Formula; Symmetry; Method; Result
TbCmV2O8; No. 119; r2SCAN; "effective DOS N_v (T = 300 K) 1.5e+21 cm^-3; splitting between the top valence band and the next same-spin band 0.00 eV; energy offset to the valence-band maximum of the other spin channel 0.86 eV"
V3Sb(PO4)6; No. 1; r2SCAN; "effective DOS N_v (T = 300 K) 7.3e+20 cm^-3; splitting between the top valence band and the next same-spin band 0.04 eV; energy offset to the valence-band maximum of the other spin channel 1.58 eV"
NaNiIrO4; No. 74; r2SCAN+U; "effective DOS N_v (T = 300 K) 3.8e+20 cm^-3; splitting between the top valence band and the next same-spin band 0.00 eV; energy offset to the valence-band maximum of the other spin channel 0.05 eV"
Tl2UPuBr8; No. 10; r2SCAN+U; "effective DOS N_v (T = 300 K) 5.1e+20 cm^-3; splitting between the top valence band and the next same-spin band 0.07 eV; energy offset to the valence-band maximum of the other spin channel 1.58 eV"
Tl2Ce2NpS6; No. 12; r2SCAN+rVV10; "effective DOS N_v (T = 300 K) 8.4e+20 cm^-3; splitting between the top valence band and the next same-spin band 0.00 eV; energy offset to the valence-band maximum of the other spin channel 1.34 eV"
LiPuO2; P21/c; r2SCAN; "effective DOS N_v (T = 300 K) 1.8e+21 cm^-3; splitting between the top valence band and the next same-spin band 0.00 eV"
YbO(OH); No. 62; r2SCAN; "effective DOS N_v (T = 300 K) 2e+20 cm^-3; splitting between the top valence band and the next same-spin band 0.00 eV; energy offset to the valence-band maximum of the other spin channel 0.69 eV"
BiSnMoO6; No. 102; r2SCAN+U; "effective DOS N_v (T = 300 K) 3.7e+19 cm^-3; splitting between the top valence band and the next same-spin band 0.89 eV; energy offset to the valence-band maximum of the other spin channel 0.63 eV"
K2MgPuS4; No. 10; r2SCAN; "effective DOS N_v (T = 300 K) 5.7e+19 cm^-3; splitting between the top valence band and the next same-spin band 0.00 eV; energy offset to the valence-band maximum of the other spin channel 0.61 eV"
Sr3GdRhO6; No. 167; r2SCAN; "effective DOS N_v (T = 300 K) 1.3e+20 cm^-3; splitting between the top valence band and the next same-spin band 0.03 eV; energy offset to the valence-band maximum of the other spin channel 0.04 eV"
MnF5; No. 4; r2SCAN+U+rVV10; "effective DOS N_v (T = 300 K) 4.6e+20 cm^-3; splitting between the top valence band and the next same-spin band 0.00 eV; energy offset to the valence-band maximum of the other spin channel 0.55 eV"
RbCdRuCl6; No. 5; r2SCAN+rVV10; "effective DOS N_v (T = 300 K) 5.6e+20 cm^-3; splitting between the top valence band and the next same-spin band 0.01 eV; energy offset to the valence-band maximum of the other spin channel 0.35 eV"
NaPaBr6; C2/m; r2SCAN+rVV10; "effective DOS N_v (T = 300 K) 4.7e+20 cm^-3; energy separation ΔE to the next valence band 0.00 eV"
BaCr(PO4)2; No. 147; r2SCAN+U; "effective DOS N_v (T = 300 K) 5.4e+20 cm^-3; splitting between the top valence band and the next same-spin band 0.00 eV; energy offset to the valence-band maximum of the other spin channel 0.44 eV"
Sr5Cr3O12F; No. 4; r2SCAN+U; "effective DOS N_v (T = 300 K) 1.5e+21 cm^-3; splitting between the top valence band and the next same-spin band 0.00 eV; energy offset to the valence-band maximum of the other spin channel 2.37 eV"
Eu2GeB2O8; No. 60; r2SCAN; "effective DOS N_v (T = 300 K) 8.3e+19 cm^-3; splitting between the top valence band and the next same-spin band 0.00 eV; energy offset to the valence-band maximum of the other spin channel 0.60 eV"
Li4AgCrCl8; No. 65; r2SCAN+U; "effective DOS N_v (T = 300 K) 4.2e+20 cm^-3; splitting between the top valence band and the next same-spin band 0.02 eV; energy offset to the valence-band maximum of the other spin channel 0.00 eV"
Sm7VO4Se8; No. 55; r2SCAN; "effective DOS N_v (T = 300 K) 5.6e+20 cm^-3; splitting between the top valence band and the next same-spin band 0.00 eV; energy offset to the valence-band maximum of the other spin channel 0.73 eV"
BaBe2MnF8; No. 12; r2SCAN+U; "effective DOS N_v (T = 300 K) 1.9e+21 cm^-3; splitting between the top valence band and the next same-spin band 0.32 eV; energy offset to the valence-band maximum of the other spin channel 2.68 eV"
C6H14Cl2CuN6O4; No. 14; r2SCAN+rVV10; "effective DOS N_v (T = 300 K) 4.4e+20 cm^-3; splitting between the top valence band and the next same-spin band 0.00 eV; energy offset to the valence-band maximum of the other spin channel 0.73 eV"
K3VCl6; No. 14; r2SCAN+U+rVV10; "effective DOS N_v (T = 300 K) 6.4e+20 cm^-3; splitting between the top valence band and the next same-spin band 0.00 eV; energy offset to the valence-band maximum of the other spin channel 0.96 eV"
AcMo(PO4)2; No. 147; r2SCAN+U; "effective DOS N_v (T = 300 K) 3.4e+20 cm^-3; splitting between the top valence band and the next same-spin band 0.12 eV; energy offset to the valence-band maximum of the other spin channel 1.60 eV"
SrLa2Br8; No. 12; r2SCAN+rVV10; "effective DOS N_v (T = 300 K) 6e+19 cm^-3; energy separation ΔE to the next valence band 0.12 eV"
KNiAu3(CN)6; P312; r2SCAN; "effective DOS N_v (T = 300 K) 3.7e+19 cm^-3; splitting between the top valence band and the next same-spin band 0.00 eV; energy offset to the valence-band maximum of the other spin channel 0.15 eV"